{"compound": "Cu2GaMg", "space_group": "Fm-3m, no. 225", "method": "DFT-PBE", "volume [Å³/atom]": 14.3}
{"compound": "VCoB2", "space_group": "Pnma", "method": "DFT-r2SCAN", "volume [Å³/atom]": 8.5}
{"compound": "AgAuBr4", "space_group": "P21/c, no. 14", "method": "rev-vdW-DF2", "volume [Å³/atom]": 27.7}
{"compound": "AlCu2InS4", "space_group": "I-4, no. 82", "method": "DFT-r2SCAN", "volume [Å³/atom]": 19.7}
{"compound": "sodium bismuth sulfide", "space_group": "C2/c, no. 15", "method": "rev-vdW-DF2", "volume [Å³/atom]": 23.6}
{"compound": "GdRh3Si2", "space_group": "Imma", "method": "DFT-PBE", "volume [Å³/atom]": 16.1}
{"compound": "C3Si2U4", "space_group": "P4/mmm, no. 123", "method": "DFT-PBE", "volume [Å³/atom]": 16.2}
{"compound": "Al3BaH7O14P2", "space_group": "Cm, no. 8", "method": "r²SCAN+rVV10", "volume [Å³/atom]": 9.2}